Simulation summary

compound, space group, system, theory, remark, result
non-crystalline SiOCN with 11 atom % H (represented by Si40O40N18C10H14), -, "reaction Si-C + H2S → Si-SH + H-C of one molecule with one Si-C bond, one representative bond, r = 1.88 Å, attacked atom Si (neighbors O ×2, N ×1, C ×1), leaving atom C (neighbors H ×2, Si ×2, angles to the bond 106°/106°/129°)", rev-vdW-DF2 on r2SCAN+rVV10 geometries, not checked against measurements; the glass is a bond-switching model, E(pre-reaction complex) − E(empty glass) − E(free molecule) 0.52 eV
gas-phase protolysis Rh(C2H4)2(acac) + N2H4 → Rh(NH2NH)(C2H4)2 + Hacac, -, "Hacac: acetylacetone (enol), acac: acetylacetonate", ωB97X-D3(BJ), -, length of the reacting Rh–O bond in the first reactant 2.05 Å; BO_Mayer(Rh–O) of the reacting bond in reactant 1 0.72; first reactant's Hirshfeld charge on rhodium 0.36 e; reacting H-N bond distance in reactant 2 1.02 Å; Mayer bond order (MBO) of the reactive H–N bond in the second reactant 0.99
amorphous In-Ga oxide (In:Ga = 2:1), -, "O atom (bonded to 3 In; 2.79 Å from the defect) at interstitial H (charge +1; as a hydroxyl; nearest metals In at 2.6 Å, In at 2.8 Å, In at 2.8 Å, Ga at 3.3 Å and In at 3.6 Å)", r²SCAN, "not checked against measurements; a learned potential made the glass; without the cell's charged background, about 0.2 eV higher per unit of positive charge; with the core hole its sign may differ", initial-state O 1s core-level shift (CLS) from the mean O binding energy in the defect-free film -0.53 eV; initial-state ΔBE(O 1s) vs. the same atom without the defect -0.31 eV
bare monoclinic ZrO2(001), -, "etch step Br2(g) → Br (on 1 O) + Br (on 2 Zr), with the surface's O-Zr and Zr-O formed, and O-Zr and Zr-O parted (Br2 breaking its Br-Br bond), 1.07 nm² cell", r2SCAN+rVV10, "not checked against measurements; a higher saddle may lie on the way; the saddle covers only a later part of the step; the saddle may be that of another motion; the surface is metastable, as it has a lower form", activation barrier from the start of the path 0.46 eV; energy of the TS referenced to the separated reactants -1.41 eV
an N dangling bond (backed by two Si) with added F near the interface of Si3N4 on the polar faces of GaN, -, "1.8 Å into the amorphous Si3N4 from interface 2, the N face, (000-1), of GaN against Si3N4", HSE06, one site in one model; a metastable level; the glass itself may hold the carrier; a lower structure may be missing; the passivant doesn't stay bonded at the defect; the defect moves or rebonds away from this site; the carrier is trapped on other atoms nearby; this method missed its lab check, +1/-1 trap level above the GaN valence band edge 0.74 eV
interface model of monoclinic HfO2(001) on a-SiO2, -, added Y atom (bonded to 6 O at 2.06 to 2.87 Å; 0.9 Å into the monoclinic HfO2 from the interface) at Y on Hf's site (charge -1; 0.9 Å into the monoclinic HfO2 from the interface) in a stack, HSE06 ΔSCF, atoms' shifts narrowly missed their lab check; one small model of the interface, "difference of the Y 3d binding energy from that of gaseous YF3 (the solid's counted from the valence band maximum of monoclinic HfO2, and the gas's from the vacuum level) -11.93 eV"
Ta(CH3O)4(HCHO)···NH3 product complex formed by gas-phase abstraction from Ta(CH3O)5 by NH2, -, multiplicity = 2, PBE0-D3(BJ)//ωB97X-D3(BJ), not checked against measurements, "H(298 K) − ΣH(free reactants, 298 K) -130.9 kJ mol⁻¹"
an extra Cl atom in amorphous Ti42C17N41, -, "in one cell, at the highest saddle of the easiest endless path, with nearby atoms Ti 2.21, Ti 2.30, Ti 2.33, C 2.36 Å away, without zero-point energy", PBEsol on rescaled r2SCAN geometries, "not checked against measurements; a site's energy may be too low, if the glass itself settled; a most stable site has a host atom moved to another place, and a lower one may have been missed; an unconverged hop may be higher; for H in metallic glasses such barriers are mostly above the measured ones; a learned potential made the glass", activation energy for diffusion 3.95 eV
"MeOH adsorbed on Ge(111), with one Cl on each top Ge atom", -, "undissociated, 0.80 molecules/nm²", r2SCAN+rVV10, not checked against measurements, adsorption energy E_ads (negative = exothermic) -0.22 eV
elementary step H2O* ⟶ OH* + H* on an Ir(211) surface precovered with hexafluoroacetylacetonate at 1.6 nm⁻², -, "1.82 nm² cell, hfac: hexafluoroacetylacetonate", rev-vdW-DF2, -, "d_TS(O-H), breaking bond 1.45 Å; modulus of the imaginary harmonic frequency of the transition structure on a rigid slab 959 cm⁻¹; total net Bader charge of the adsorbed species in the TS geometry -0.14 e; zero-point energy contribution to the forward activation barrier -0.20 eV"
WSi2, "I4/mmm, tetragonal", "point defect Be_W, chemical potentials bounded by the elemental phases or spontaneous vacancy formation, competing compounds not considered", PBEsol on r2SCAN geometries, not checked against measurements; may not be converged with the cell's size, "Be impurity formation energy in the W-rich limit, referenced to bulk Be 3.52 eV; Be impurity formation energy in the Si-rich limit, referenced to bulk Be 2.18 eV"
Dy2O3, Ia-3, "Ru on Dy's site, on the 8a site with 6 O neighbours at a mean 2.28 Å", r2SCAN with HSE06 band edges, not converged with the cell's size; less sure for a partly filled d or f shell; a charge may not be stable; an unsure finite-size correction; the carriers may be the host's own; the host's gap may be too narrow, E(4+/3+) - E_VBM 0.03 eV; E_CBM - E(4+/3+) 5.42 eV
monoclinic HfO2, -, "In_Hf–Ta_Hf complex, charge -1, spin 1/2, about C1 symmetry, nucleus: O with 1 Hf at 2.01 Å, 1 Ta at 2.01 Å and 1 In at 2.24 Å, 2.01 Å from the atom with the most spin", PBEsol on HSE06 geometries, -, isotropic hyperfine parameter a for ¹⁷O 4.29 MHz; anisotropic ¹⁷O hyperfine coupling constant b (A∥ = a + 2b) -2.16 MHz; spin-up minus spin-down electron count in the atom's Voronoi cell 0.031 electrons
uncoated Cu2O(111) substrate, -, "ordered monolayer of the carboxylic acid C12H25NO2 (R-COOH → RCOO* + H*, R = 11-aminoundecyl, H* on a surface anion)", r2SCAN+rVV10 on rev-vdW-DF2 geometries, "not checked against measurements; a non-stoichiometric surface may be more stable; a small difference, which magnifies errors; at one density or more, not every molecule is bonded to the surface; at one density or more, protons moved, so the layer isn't quite the equation's product; at one density or more, includes a rearrangement of the surface", "ΔE per added molecule (3.23 → 4.84 molecules/nm², ΔE < 0 favorable) -2.1 eV"
the intermediate in the aqueous cleavage of the Ge-O bond of Ge(OH)3-OH by F⁻, -, "3 further explicit waters, etchant at 1 mol/L, associative path; at this point: adduct", ωB97M-V/SMD//B3LYP-D4, -, Ge(central)–O(leaving) Wiberg index 0.69; intrinsic atomic orbital (IAO) charge on the Ge center 1.75 e; IAO charge on the leaving O -0.86 e; Wiberg bond order (WBO) of the new germanium–fluorine bond 0.45
non-crystalline In–Ga–Zn oxide with [In]:[Ga]:[Zn] = 5:1:6, -, "In atom (bonded to 5 O; 3.31 Å from the defect) at interstitial H (charge +1; as a hydroxyl; nearest metals Ga at 2.6 Å, In at 2.7 Å, In at 2.8 Å, In at 2.9 Å and Zn at 3.3 Å)", r²SCAN, "such values missed their lab check, which had only other elements; a learned potential made the glass", ¹¹⁵In NMR quadrupolar coupling parameter C_Q 270 MHz; asymmetry η_Q of the quadrupole coupling tensor 0.56
the aqueous oxidation of the Ge-Si bond of Ge(SiH3)(OH)2-SiH3 (a cluster model of SiGe) by H2O2, -, "no further explicit waters, etchant at 1 mol/L, an alternative to the lowest path found, multistep oxidation", ωB97M-V/SMD//B3LYP-D4, this method missed its lab check; ωB97M-V's barriers for Ge and SiGe are far above those from measured etch rates, "overall free-energy barrier ΔG‡ (25 °C, largest climb from the reactants or any earlier minimum) 118.7 kJ mol⁻¹"
Cl on an Al site at the Al-terminated θ-CuAl2(001)/Ta-terminated WC-type TaN(0001) coincidence interface, -, "Γ = 1/1.08 atoms/nm², 3:15 interface supercell, twisted by 15°, TaN lattice strained 0.1% and -3.7%", r²SCAN, "not checked against measurements; an idealized interface, with no sites tried inside the TaN; the solute relaxes over 1 Å off that site", impurity segregation energy at the most favourable site with respect to a substitutional lattice site in bulk CuAl2 (negative = exothermic) -1.53 eV
aqueous cleavage of the Ti-N bond of Ti(OOH)(OH)2-NHTi(OH)3 (a cluster model of titanium nitride in peroxide) by HF2⁻, -, "3 additional explicit water molecules, 1 M etchant, pathway in which the metal first binds the incoming group", PBE0-D3(BJ)/SMD//B3LYP-D4, "this method missed its lab check; a structure keeps a stray imaginary mode; rough, as its top isn't a saddle; the metal has fewer neighbors than in many solids, so may react far more easily than its film; the metal may hold too few waters; ωB97M-V's barriers on metals are below measured ones; forms with a further bridge, which can be much lower, were left out", "overall free-energy barrier ΔG‡ (25 °C, largest climb from the reactants or any earlier minimum) 18.0 kJ mol⁻¹; log10 of the pseudo-first-order Eyring rate constant per bond in s⁻¹ at 25 °C and 1 mol/L etchant 9.6"
alpha-quartz SiO2, "P3_221, trigonal", "C_Si–V_O complex, total magnetization (μB): 0 for q = 0, 1 for q = -1, metastable minimum for q = -1", HSE06, such values missed their lab check, "relaxation energy in charge state 0, from the equilibrium geometry of charge state -1 2.07 eV; Huang–Rhys factor S for relaxation in charge state 0 from the geometry of charge state -1 72; effective phonon energy ħΩ in charge state 0, along the 0/-1 configuration coordinate 25 meV; effective phonon energy ħΩ in charge state -1, along the 0/-1 configuration coordinate 26 meV; emission FWHM at 0 K for hole capture in charge state -1 0.64 eV"
gaseous Al(CH2SiMe3)Cl2, -, name: dichloro(trimethylsilylmethyl)aluminium, G0W0@ωB97X-D3(BJ)//ωB97X-D3(BJ), not checked against measurements, "electron binding energy of occupied level 2, numbered downward from the highest with degenerate levels taken together 11.2 eV; electron binding energy of occupied level 3, numbered downward from the highest with degenerate levels taken together 11.7 eV; electron binding energy of occupied level 4, numbered downward from the highest with degenerate levels taken together 12.0 eV; electron binding energy of occupied level 5, numbered downward from the highest with degenerate levels taken together 12.3 eV; electron binding energy of occupied level 6, numbered downward from the highest with degenerate levels taken together 12.7 eV; electron binding energy of occupied level 7, numbered downward from the highest with degenerate levels taken together 13.2 eV"
reaction Ni(iPr-dad)2* → Ni(iPr-dad)* + iPr-dad* on Ni(111), -, "iPr-dad: 1,4-diisopropyl-1,4-diazabutadiene", r2SCAN+rVV10//rev-vdW-DF2, this method puts whole depositions too far uphill, reaction energy for separately adsorbed reactants and products -0.80 eV
interstitial O near the interface of amorphous SiO2 on amorphous InGaZnO4, -, "5.7 Å into the amorphous InGaZnO4 from interface 1, bonded to 1 In + 1 O + 1 Zn at charge +2, bonded to 2 Ga + 1 In + 1 Zn at charge -2", r²SCAN, one site in one model; the defect moves or rebonds away from this site; its depth differs with its charge; the same calculation in HSE06 missed its lab check, "Hubbard U of the defect level, U_eff, with q = 0 as the middle charge state 1.01 eV"
N at a subsurface interstitial site of Al-terminated Al3Ta(110), -, "nitrogen overlayer of 4.3 atoms/nm² (3 per cell), most loosely bound atom at its most stable interstitial site 2.15–5 Å deep, others left adsorbed", r2SCAN+rVV10 on rescaled rev-vdW-DF2 geometries, the same calculation in rev-vdW-DF2 missed its lab check on pure metals, relative energy vs. surface N 1.10 eV